HSE06-D3//r2SCAN+rVV10 predicts that SiH2(NHtBu)2 adsorbed on Si(100)-(2×1), with one OH and one H on each dimer, and every OH on the same side of the row (coverage 0.42 per nm², intact) (remark: not checked against measurements) has an adsorption energy E_ads (negative = exothermic) of -1.03 eV.

r2SCAN+rVV10 predicts that trifluoroacetylacetone (enol) adsorbed on bare Cu(111) (coverage 1.14 per nm², intact) (remark: this method missed its lab check) has an adsorption energy E_ads (negative = exothermic) of -0.75 eV.

RPBE-D3//r2SCAN+rVV10 predicts that HCl adsorbed on β-Si3N4(0001) with 6.0 OH and 6.0 NH per nm² (coverage 0.67 per nm², intact) (remark: not checked against measurements; the surface is metastable, as it has a lower form) has an adsorption energy E_ads (negative = exothermic) of -0.29 eV.

HSE06-D3//r2SCAN+rVV10 gives SF6 on clean AlN(10-10) (coverage 1.08 per nm², intact) (remark: not checked against measurements; at best metastable, as a reacted form is lower in r2SCAN+rVV10) an adsorption energy E_ads (negative = exothermic) of -0.38 eV.

r2SCAN+rVV10 gives MeOH adsorbed on amorphous Al2O3 with 7.2 OH per nm² (coverage 0.90 per nm², intact) (remark: not checked against measurements; one small patch, and a learned potential made the glass; the surface is metastable, as it has a lower form) an adsorption energy E_ads (negative = exothermic) of -1.10 eV.

RPBE-D3//r2SCAN+rVV10 predicts that atomic H adsorbed on diamond(100)-(2×1), with one H on each dimer atom (coverage 0.99 per nm²) (remark: not checked against measurements) has an adsorption energy E_ads (negative = exothermic) of -0.05 eV and an adsorption energy relative to ½ H2 of 2.24 eV.

RPBE//rev-vdW-DF2 predicts that Cl atom adsorbed on Mo(110) at a C precoverage of 5.3 nm⁻² (1.12 nm² cell) (remark: the same calculation in rev-vdW-DF2 missed its lab check on clean surfaces; the surface itself rearranges; the layer has a lower arrangement that the search missed) has an E_ads (negative if bound) of -3.90 eV and an E_ads − E_ads(clean surface), positive if weaker of -0.07 eV.

r2SCAN+rVV10//rev-vdW-DF2 gives CH3 adsorbed on Ru(10-15) (remark: the same calculation in rev-vdW-DF2 missed its lab check) an E_ads (negative if bound) of -2.60 eV and a formation energy (reference species: CH4(g), H2(g)) of -0.26 eV.

ωB97M-V//r2SCAN+rVV10 predicts that atomic N adsorbed on fluorinated anatase TiO2(101), with 5.2 terminal F and 5.2 bridging F per nm² (coverage 0.86 per nm²) (remark: not checked against measurements; a bond of the surface opens) has an adsorption energy E_ads (negative = exothermic) of -0.71 eV and an adsorption energy relative to ½ N2 of 4.30 eV.

optB88-vdW//rev-vdW-DF2 predicts that SiCl2F2 on the Si/Ti-terminated C54 TiSi2(131) surface (a < b < c setting) (remark: the same calculation in rev-vdW-DF2 missed its lab check) has an E_ads (negative if bound) of -0.78 eV and a ΔEf [HF(g)/SiH4(g)/HCl(g)/H2(g) reference] of -5.06 eV.

optB88-vdW//rev-vdW-DF2 gives AlHI2 on the Al/Ni-terminated (110) surface of NiAl (remark: the same calculation in rev-vdW-DF2 missed its lab check) an E_ads (negative if bound) of -2.12 eV and a ΔEf (vs. Al(s), HI(g), H2(g)) of -3.75 eV.

optB88-vdW//rev-vdW-DF2 gives H2 on the (111) surface of rhodium (remark: the same calculation in rev-vdW-DF2 missed its lab check) an E_ads (negative if bound) of -0.39 eV.

RPA+rSE@PBEsol//r2SCAN+rVV10 gives ZnEt2 adsorbed on fluorinated monoclinic HfO2(-111), with 18.3 F per nm² (coverage 0.76 per nm², intact) (remark: not checked against measurements; the surface is metastable, as it has a lower form; a bond of the surface opens) an adsorption energy E_ads (negative = exothermic) of -0.64 eV.

HSE06-D3//r2SCAN+rVV10 gives SiCl4 on GaN(10-10) with full NH2 coverage of the top Ga atoms and full H coverage of the top N atoms (one per atom) (coverage 1.01 per nm², intact) (remark: not checked against measurements; at best metastable, as a reacted form is lower in r2SCAN+rVV10) an adsorption energy E_ads (negative = exothermic) of -1.40 eV.

r2SCAN+rVV10//rev-vdW-DF2 predicts that adsorbed SiO on the Si-terminated (011) facet of PtSi (axes chosen so that b < a < c) (remark: the same calculation in rev-vdW-DF2 missed its lab check) has an E_ads (negative if bound) of -2.98 eV and a reaction energy to form it from the gases H2O, SiH4 and H2 of -1.22 eV.

RPBE-D3//r2SCAN+rVV10 gives iPrNH2 adsorbed on α-cristobalite SiO2(101) with 4.9 single silanols per nm² (coverage 0.61 per nm², intact) (remark: the same calculation in r2SCAN+rVV10 missed its lab check) an adsorption energy E_ads (negative = exothermic) of -0.97 eV.

optB88-vdW//rev-vdW-DF2 gives AlCpCl2 adsorbed on Al/Ir-terminated IrAl(110) (remark: the same calculation in rev-vdW-DF2 missed its lab check) an E_ads (negative if bound) of -2.91 eV and a ΔE_form (ref. Al(s), CH4(g), HCl(g), H2(g)) of 0.51 eV.

r2SCAN+rVV10 gives SiMe3(NMe2) adsorbed on fluorinated β-Ga2O3(010), with 2.9 terminal F and 8.7 bridging F per nm² (coverage 0.73 per nm², intact) (remark: not checked against measurements; the surface is metastable, as it has a lower form) an adsorption energy E_ads (negative = exothermic) of -1.85 eV.

RPBE-D3//r2SCAN+rVV10 predicts that EtOH adsorbed on hydroxylated bixbyite Y2O3(111), with 3.1 bridging OH per nm² (coverage 0.52 per nm², intact) (remark: not checked against measurements; at best metastable, as a reacted form is lower in r2SCAN+rVV10; a bond of the surface opens) has an adsorption energy E_ads (negative = exothermic) of -1.07 eV.

rev-vdW-DF2 predicts that Al(CH3CH(CH2)CH3)2(EtCp) adsorbed on Al-terminated RuAl(100) (remark: this method missed its lab check) has an E_ads (negative if bound) of -1.98 eV and a ΔEf (vs. Al(s), CH4(g), H2(g)) of 10.06 eV.

ωB97M-V//r2SCAN+rVV10 gives H2S on H-terminated 4H-SiC(000-1), all top-layer C dangling bonds capped by H (coverage 1.02 per nm², intact) (remark: not checked against measurements) an adsorption energy E_ads (negative = exothermic) of -0.17 eV.

rev-vdW-DF2//r2SCAN+rVV10 gives CF2 on the clean rutile SnO2(110) surface (coverage 0.78 per nm², intact) (remark: not checked against measurements; electrons probably enter the slab's conduction band, so it's sensitive to the cell and method; a lower structure may have been missed; depends on the slab's thickness; a bond of the surface opens) an adsorption energy E_ads (negative = exothermic) of -3.24 eV.

vdW-DF2 gives SiHCl3 adsorbed on TiN(111) with a full monolayer of O at the next N lattice sites and 1/3 ML H bonded to the O (coverage 1.08 per nm², intact) (remark: not checked against measurements; an idealized termination) an adsorption energy E_ads (negative = exothermic) of -0.48 eV.

RPBE-D3//r2SCAN+rVV10 predicts that butanal adsorbed on bare α-MoO3(010) (coverage 0.77 per nm², intact) has an adsorption energy E_ads (negative = exothermic) of -0.34 eV.

vdW-DF2 predicts that phenol adsorbed on Ir(111), with a quarter layer of O in fcc hollows (2×2) (coverage 0.98 per nm², intact) (remark: not checked against measurements; a bond of the surface opens) has an adsorption energy E_ads (negative = exothermic) of 0.24 eV.

RPA@PBEsol//r2SCAN+rVV10 predicts that HF on clean GaAs(110) (coverage 0.74 per nm², intact) (remark: not checked against measurements) has an adsorption energy E_ads (negative = exothermic) of -0.35 eV.

ωB97M-V//r2SCAN+rVV10 predicts that F adatom on SH/H-terminated Ge(100)-(2×1) (one of each per dimer, all SH on the same side of the row) (coverage 0.78 per nm²) (remark: not checked against measurements; a bond of the surface opens) has an adsorption energy E_ads (negative = exothermic) of -3.36 eV and an adsorption energy relative to ½ F2 of -2.54 eV.

r2SCAN+rVV10//rev-vdW-DF2 gives CH3NCH2 surface species on an MoSi2(112) slab (tetragonal, Si-terminated) (remark: the same calculation in rev-vdW-DF2 missed its lab check) an E_ads (negative if bound) of -1.82 eV and a reaction energy to form it from the gases CH4, NH3 and H2 of 1.67 eV.

r2SCAN+rVV10//rev-vdW-DF2 predicts that CH3NC(CH3)NCH2 on the Ni/Si-terminated (111) surface of NiSi (remark: the same calculation in rev-vdW-DF2 missed its lab check) has an E_ads (negative if bound) of -3.65 eV and a reaction energy to form it from the gases CH4, NH3 and H2 of 3.27 eV.